{"compound": "P4/mmm FePt (100) on top of R-3c LaAlO3 (10-14)", "method": "r²SCAN+rVV10", "closest atomic contact across the interface [angstrom]": 2.01, "interface dipole potential [eV]": 0.156}
{"compound": "R-3m PtCoO2(01-12) on C2/c BiO2(11-1)", "method": "r²SCAN+rVV10", "closest atomic contact across the interface [angstrom]": 1.82, "interface dipole potential [eV]": -0.0588}
{"compound": "Fm-3m Au (111) on top of Fm-3m BaS (100), coincidence cell 2", "method": "r²SCAN+rVV10", "closest atomic contact across the interface [angstrom]": 2.61, "interface dipole potential [eV]": 1.99}
{"compound": "Pm-3m Ba3SnO(100) on Fm-3m LiF(100)", "method": "r²SCAN+rVV10", "closest atomic contact across the interface [angstrom]": 2.95, "interface dipole potential [eV]": 0.362}
{"compound": "P-3m1 PtSe2 (0001) on top of P2_1/c HfO2 (10-1)", "method": "r²SCAN+rVV10", "closest atomic contact across the interface [angstrom]": 2.59, "interface dipole potential [eV]": -0.212}
{"compound": "Pm-3m HoTl (110) on top of F-43m BeSe (110)", "method": "r²SCAN+rVV10", "closest atomic contact across the interface [angstrom]": 2.67, "interface dipole potential [eV]": -0.709}
{"compound": "Fm-3m Au (110) on top of Pm-3m CsPbBr3 (110), coincidence cell 2", "method": "r²SCAN+rVV10", "closest atomic contact across the interface [angstrom]": 2.57, "interface dipole potential [eV]": 0.407}
{"compound": "Cmcm NiB (010) on top of C2/m Al2O3 (100)", "method": "r²SCAN+rVV10", "closest atomic contact across the interface [angstrom]": 2.29, "interface dipole potential [eV]": 1.26}